Simulation summary

InGaZnO4 in the amorphous state, Zn atom (bonded to 4 O and 1 H; to 5 O without the defect; 1.80 Å from the defect) at an O vacancy holding two H (charge 0; as two H on metals; the missing O was bonded to 2 In, 1 Ga and 1 Zn; nearest metals Ga at 2.1 Å, In at 2.2 Å, Zn at 2.3 Å, In at 2.5 Å and Zn at 3.2 Å)
functional: r2SCAN
remark: not checked against measurements; a learned potential made the glass; with the core hole its sign may differ
initial-state contribution to the Zn 1s binding energy shift from the average over Zn atoms in the defect-free film: -0.08 eV
initial-state Zn 1s core-level binding energy shift relative to the same atom in the defect-free structure: 0.15 eV